We ran r2SCAN+SOC on the Mg2La3In(101) surface [P4/mmm, no. 123] (14.8 Å film) and found that its surface energy is 0.89 J/m².
When the (100) surface of BaSrCdPBi [Cmc21] (6.9 Å film) is calculated with GGA-PBEsol, the ionization potential is 3.53 eV.
We ran r²SCAN on the point defect Sn_Sb (site 2 of 2) in a sheet of Bi3InSb2Te9 (1 in 4) (remark: doubtful) and found that its work function is 5.16 eV.
We ran GGA-PBEsol on the point defect Pt_Co in MgZrIrCo [F-43m, no. 216] (1 in 8) (remark: doubtful: the cells may be in different spin or electronic states, so their differences needn't come from the stated change) and found that its substitution energy is -1.36 eV.
We ran r²SCAN on the point defect V_I^0 in Cs2NbCl4I2 [I4/mmm, no. 139] (36-atom cell) and found that its mean outward shift of the defect site's first shell of neighbours is 0.268 Å and its largest shift of a host atom is 0.575 Å.
When the point defect N_i^0 in TaC [I4/mmm, no. 139] (under -1.6% of biaxial strain in the (001) plane, 32-atom cell) is calculated with r2SCAN+rVV10, the density of states within about 0.4 eV of the Fermi level is 0.262 states/eV per atom.
We ran GGA-PBEsol on the SrGaSi(11-20) surface [P-6m2, no. 187] (16.6 Å film) and found that its work function is 3.79 eV.
We ran PET-MAD-S 1.6 (machine-learned potential) on PdSbF6 [Fm-3m, no. 225] and found that its volume is 18.7 Å³ per atom.
When the HfRuSi(100) surface [Pnma, no. 62] (15.9 Å film) is calculated with GGA-PBEsol, the density of states within about 0.2 eV of the Fermi level is 0.611 states/eV per atom.
When the Hf3TaFe4(110) surface [P4/mmm, no. 123] (8.7 Å film) is calculated with r²SCAN, the net magnetic moment is 0.43 μB per atom.
When Ga substituting for Zn (site 1 of 2) in Au10Zn2Bi [P-1] (1 in 4) is calculated with GGA-PBEsol, the substitution energy is 0.01 eV.
We ran r²SCAN on the Pb3SnSe3Te(110) surface [P4mm, no. 99] (12.6 Å film) and found that its mean distance to the nearest neighbour is 2.853 Å, its distance between the film's outermost nuclei is 9.564 Å and its shortest distance between two atoms is 2.784 Å.
When MgNiN [P4/mmm, no. 123] is calculated with PET-OMat-S (machine-learned potential), the lowest optical phonon at the zone centre (negative if imaginary) is 206.9 cm⁻¹.
We ran GGA-PBEsol on the CsLiTeCl6(11-20) surface [P312, no. 149] (6.6 Å film) and found that its electron affinity is 4.98 eV.
When the IrCo6Ni5(001) surface [Immm, no. 71] (10.4 Å film) is calculated with GGA-PBEsol, the density of states within about 0.2 eV of the Fermi level is 1.420 states/eV per atom, the spin polarisation near the Fermi level is -54.48 % and the largest spin moment on one atom is 1.911 μB.
When MgRuO4 [P2/c, no. 13] is calculated with PBEsol+DMFT, the largest lasting moment of a d shell in the paramagnet is 0.667 μB, the largest instantaneous moment of a d shell is 1.817 μB and the mass enhancement of the quasiparticles is 1.523.